Computed values

VRh6Ga in P4/mmm, Ru substituting for Rh (next to 8 Rh and 4 V), 1 in 24 by r2SCAN → N(E) within ~0.4 eV of EF 0.851 states/eV per atom
ZrHfS2Te2 in C2/m, two-dimensional (2D) nanosheet, thickness 1 layer by r2SCAN+D3(BJ) → formation energy -1.34 eV atom⁻¹
Cs2OsCl6 (caesium hexachloroosmate) in Fm-3m, (111) face, film thickness 11.7 Å by MACE-MPA-0 (machine-learned potential) → specific surface energy 0.08 J m-2
Y8As4PSe3 in R-3m, neutral interstitial O atom, 32-atom supercell, referenced to the pure elements by r2SCAN → energy of formation -3.23 eV